With MACE-MPA-0 (machine-learned potential), we obtain for SnPb3S4 (Pm-3m) (remark: without LO-TO splitting) a highest zone-center phonon frequency of 117 cm-1.